First-principles data

GGA-PBEsol predicts that HgZn2SSe2 in I-4m2 has a calculated minimum vertical band gap of 0.371 eV.
GGA-PBEsol predicts that L21 ScPt2In has a volume per atom of 17 Å3/atom.